Calculated properties

When SrAg<sub>3</sub>Ga<sub>2</sub> in P6/mmm, #191 is calculated with PBEsol, the (ρλ)_c is 10.95 10⁻¹⁶ Ω m².
We ran r²SCAN on Zr4Mo in I4/m (on the lattice of Ti4Mo) and found that its (ρλ)_c is 5.195 10⁻¹⁶ Ω m².
When Ca<sub>2</sub>Au in I4/mmm, #139 (fixed Ca<sub>2</sub>Rh cell) is calculated with PBEsol, the (ρλ)_c is 12.08 10⁻¹⁶ Ω m².
When La<sub>3</sub>GaO in P4/mmm, #123 is calculated with r²SCAN, the (ρλ)_c is 21.45 10⁻¹⁶ Ω m².